First-principles data

Crystal, Space group, System, Method, Remark, Result
SnB4O7, Pmn21, "Al substituting for B (site 1 of 2), 1 in 16", HSE06, doubtful: it includes the strain energy of another functional's geometry, substitutional energy -0.63 eV
Mn4Ga4Al3In, Imm2, -, PBEsol, -, "mixing energy relative to MnGaAl and MnGaIn in the Amm2 structure 13.41 meV atom⁻¹; polycrystalline Poisson's ratio ν (Hill average) 0.230; longitudinal wave velocity of the polycrystalline aggregate 5.806 km/s; speed of sound (shear waves, polycrystal) 3.438 km/s; Debye temperature (elastic) 450.1 K"
Co6Al5CdSi3, P31m, pair arrangement: intermediate, BLYP, doubtful: it includes the strain energy of another functional's geometry, binding energy Eb of the defect pair (negative for attraction) -0.248 eV
Ru5Rh, C2/m, "neutral Ru monovacancy (site 5 of 5), supercell of 36 atoms, under rhodium-rich conditions", HSE06, doubtful: it includes the strain energy of another functional's geometry, formation energy E_f 3.33 eV
Pt3S4Te2, C2/m, -, rVV10, -, electronic DOS in a window of about ±0.4 eV centered on the Fermi energy 0.277 states/eV per atom
gadolinium disilicate, P21/c, "(010) face, 11.0 Å thick layer", PBEsol, -, conduction band minimum below the vacuum level 3.25 eV
In4Se3S, Pm, "neutral interstitial In, cell size N_atoms = 32", r2SCAN+D3(BJ), -, calculated widest band gap in the vicinity of the Fermi level 0.800 eV; calculated energy separation between the highest filled and lowest empty states 0.000 eV
ScCoP, Pnma, "(010) face, 5.6 Å thick layer", HISS, doubtful: it includes the strain energy of another functional's geometry, γ_surf 2.12 J m-2
NaO2Cl, C2/c, "(001) face, 11.4 Å thick layer", HISS, -, IP 6.45 eV
In3TaO4, Imm2, -, SCAN, doubtful, directionally averaged hole effective mass (harmonic mean) 1.261 m0
KMg4Sb3, P4/mmm, "Cu on the Mg site, on 1 of 16 sublattice sites", r2SCAN, -, a-axis lattice constant 4.665 Å; lattice parameter c 11.05 Å; avg. dopant–NN distance (9 neighbors) 3.071 Å; per-atom volume change ΔV/V0 -2.143 %
Zr3CoNi2Al3, -, "(10-10) film, around 12 Å in thickness, indices relative to the ordered structure's axes", LDA, -, electronic DOS in a window of about ±0.2 eV centered on the Fermi energy 0.843 states/eV per atom
Cd2OSe, Pnma, "(100) face, 15.0 Å thick layer", HSE03, -, IP 5.18 eV
Ba5Mg4Ga, P4/mmm, "(110) face, 8.8 Å thick layer", HSE06, -, calculated band gap 0.00 eV
Fe2As2TeSe, P-1, -, PBEsol, -, electron band mass 1.10 m0
CdZn2S2Te, Imm2, -, MACE-MPA-0 (machine-learned potential), -, bulk modulus 52 GPa
InNiO3, Pnma, -, HSE06, -, calculated band gap 0.00 eV
Pt3Ni2Au, P4/mmm, "(110) face, 3.9 Å thick layer", LDA, -, net magnetic moment μ 0.47 μB per atom
BaAuBiSe3, P21/m, -, r2SCAN, doubtful: it includes the strain energy of another functional's geometry, formation enthalpy -0.94 eV per atom
La3Rh2Ga3, P-62m, -, PBEsol+DMFT, -, largest persistent d-electron local moment in the paramagnet 0.037 Bohr magnetons; largest instantaneous d-electron local moment 1.182 Bohr magnetons; mass enhancement m*/m 1.026
Nb2Zn3Ga, R-3m, "Zr on the Nb site, on 1 of 8 sublattice sites", PBEsol, -, electronic DOS in a window of about ±0.4 eV centered on the Fermi energy 0.480 states/eV per atom
Zr4RhCu3, R-3m, "neutral Cu monovacancy (next to 6 Cu and 8 Zr), vs. pure elements, 32 atoms/cell", PBEsol, -, formation energy E_f 1.21 eV
Ba2MgO3, C2/c, -, HSE06, -, calculated band gap 5.10 eV
ZrPtSi, P63mc, -, HSE12s, -, electronic DOS in a window of about ±0.2 eV centered on the Fermi energy 0.190 states/eV per atom